Calculated properties

1. CeScPaO6 (space group Imm2, orthorhombic), treated as non-magnetic: r2SCAN density 7.62 g/cm³, cohesive energy 7.30 eV/atom
2. Na2CoTiO4 (space group P2/c, monoclinic): r2SCAN density 4.28 g/cm³, energy above competing phases 21 meV/atom, cohesive energy 5.14 eV/atom
3. La4As3 (space group R-3m): PBE volume 32.4 Å³ per atom
4. Li2Fe3SbO8 (space group Cc, monoclinic): r2SCAN+U density 4.83 g/cm³, energy above competing phases 48 meV/atom
5. BeCrO4 (space group I-4, tetragonal), treated as non-magnetic: PBE volume 16.9 Å³ per atom
6. ZrSe2S (space group P21/m): diffusion Monte Carlo on cohesion (with LDA's fixed nodes) cohesive energy by diffusion Monte Carlo 4.75 eV per atom
7. MnS2 (space group Pnnm, orthorhombic): r2SCAN+rVV10 largest altermagnetic splitting 0.44 eV, mean altermagnetic splitting 0.081 eV, lead of the best altermagnetic order over the best other 28.4 meV per magnetic atom
8. D022 TiAl3 (space group I4/mmm, tetragonal): PBE shear modulus 88 GPa, Young's modulus 206 GPa [experiment: shear modulus = 93 GPa (tI8, polycrystal, average of single-crystal constants), Young's modulus = 215.7 GPa (tI8, polycrystal, average of single-crystal constants)]
9. Ta3Se2 (space group P-3m1, trigonal): r2SCAN+rVV10 energy of formation -0.45 eV per atom
10. BaRh2Ga2 (space group I4/mmm, tetragonal): r2SCAN bulk modulus 54 GPa
11. La2Ir5B4 (space group Fmmm, orthorhombic): PBE volume 14.6 Å³ per atom
12. Lu2NiPt (space group Amm2): r2SCAN volume 19.7 Å³ per atom
13. BaMg2TeO6 (space group P-31c, trigonal): r2SCAN net moment 0.00 μB per atom
14. Ni5O4(SO4)2 (space group C2/m, monoclinic): r2SCAN+U calculated band gap 0.07 eV
15. Ba2Mn2SnAs4 (space group P-4m2, tetragonal): HSE06 band gap by HSE06 0.78 eV
16. RbBaCl3 (space group R-3, rhombohedral): r2SCAN net moment 0.00 μB per atom